When a (110)-oriented film of AgAu8 (film thickness ~12 Å, {100}-oriented with respect to the parent cubic axes, Pd in place of the outermost Au) is calculated with r2SCAN, the vacuum work function is 4.99 eV.
We ran r2SCAN+SOC on the monoclinic Mo2V9 (110) surface (C2/m, monoclinic) (7.9 Å slab) and found that its vacuum work function is 4.09 eV.
When the monoclinic RhV4 (001) surface (C2/m, monoclinic) (10.5 Å slab) is calculated with PBEsol, the vacuum work function is 3.89 eV.
We ran HSE06 on the tetragonal CuNb6Ni (100) surface (I4/mmm, tetragonal) (9.3 Å slab) and found that its vacuum work function is 4.35 eV.
We ran r2SCAN on the tetragonal Al3CuNi4 (110) surface (P4/mmm, tetragonal) (10.2 Å slab) and found that its vacuum work function is 4.83 eV.
When the orthorhombic PdRu3Si3Zr2 (010) surface (Amm2, orthorhombic) (5.4 Å slab) is calculated with PBEsol, the vacuum work function is 3.94 eV.
We ran MS-PBEl on the tetragonal Al3NbRh2 (110) surface (P4/mmm, tetragonal) (6.2 Å slab) and found that its vacuum work function is 4.41 eV.
We ran HSE06+D3(BJ) on a nanosheet of rhombohedral SbTe2Ti2 (R-3m, rhombohedral) (3-layer-thick film) and found that its vacuum work function is 4.71 eV.
When the tetragonal Pt5Ru (110) surface (P4/mmm, tetragonal) (7.7 Å slab) is calculated with r2SCAN, the vacuum work function is 5.58 eV.
We ran PBEsol on the C14 Laves phase Cd2Yb (10-10) surface (10.2 Å slab) and found that its vacuum work function is 3.33 eV.
We ran vdW-DF3-opt1 on the tetragonal AlCuIrRu (110) surface (P4mm, tetragonal) (10.1 Å slab) and found that its vacuum work function is 5.07 eV.
We ran OFR2 on the triclinic Bi2HgSn2 (001) surface (P-1, triclinic) (23.0 Å slab) and found that its vacuum work function is 4.06 eV.
We ran PBEsol on the (100) surface of HoMn2Si2 (I4/mmm) (3.8 Å film) and found that its vacuum work function is 4.22 eV.
When the (101) surface of ScTi2Ga4 (I4/mmm) (8.3 Å film) is calculated with LDA, the vacuum work function is 4.63 eV.
When the orthorhombic B4CrW3 (100) surface (Imm2, orthorhombic) (4.6 Å slab) is calculated with PBEsol, the vacuum work function is 4.66 eV.
When a (110)-oriented film of Au2MgMn (approx. thickness 9 Å, Cd instead of the outermost Mg) is calculated with PBEsol, the vacuum work function is 4.53 eV.
We ran PBEsol on the tetragonal Co2Fe3Ni3 (110) surface (P4mm, tetragonal) (6.9 Å slab) and found that its vacuum work function is 4.72 eV.
We ran r2SCAN+rVV10 on the tetragonal GeTe4Y5 (001) surface (I4/m, tetragonal) (6.0 Å slab) and found that its vacuum work function is 3.33 eV.
We ran r2SCAN on the tetragonal SiTi8 (100) surface (I4/mmm, tetragonal) (17.2 Å slab) and found that its vacuum work function is 3.64 eV.
We ran HSE06 on the (001) surface of Sr3AgIn (Cmcm) (11.3 Å film) and found that its vacuum work function is 2.92 eV.
When the tetragonal CoGeIrTi (100) surface (I-4m2, tetragonal) (7.7 Å slab) is calculated with r2SCAN+rVV10, the vacuum work function is 4.46 eV.
When the tetragonal Ga4Mn2Sc (101) surface (I4/mmm, tetragonal) (11.9 Å slab) is calculated with PBEsol, the vacuum work function is 4.70 eV.
We ran r2SCAN+rVV10 on the (001) surface of Hf2Ni3Cu4 (C2/m) (6.0 Å film) and found that its vacuum work function is 4.90 eV.
When the hexagonal Hf4InMgN2 (11-20) surface (P-6m2, hexagonal) (8.0 Å slab) is calculated with MVS, the vacuum work function is 3.38 eV.
When a nanosheet of monoclinic titanium trichloride (C2/c, monoclinic) (2-layer-thick film) is calculated with rVV10, the vacuum work function is 5.38 eV.
When the monoclinic AlCu3Pt4 (100) surface (C2/m, monoclinic) (9.9 Å slab) is calculated with r2SCAN, the vacuum work function is 5.05 eV.
When a (100)-oriented film of RuSi2Ti2 (~9 Å thick, indexed on the ordered crystal's axes) is calculated with MS1, the vacuum work function is 4.32 eV.
We ran HSEsol on the (110) surface of Ta3Mo4Cr (P4/mmm) (8.9 Å film) and found that its vacuum work function is 4.76 eV.
When the cubic AuZn (001) surface (P213, cubic) (5.0 Å slab) is calculated with HISS+SOC, the vacuum work function is 4.74 eV.
When the orthorhombic AlPdY (001) surface (Pnma, orthorhombic) (15.3 Å slab) is calculated with MS1, the vacuum work function is 3.18 eV.
When the tetragonal Mo2NiRu (100) surface (I4/mmm, tetragonal) (3.8 Å slab) is calculated with LDA, the vacuum work function is 4.25 eV.
We ran HSE06 on the tetragonal Ge2NbSc2Ta (001) surface (P-4m2, tetragonal) (7.4 Å slab) and found that its vacuum work function is 2.39 eV.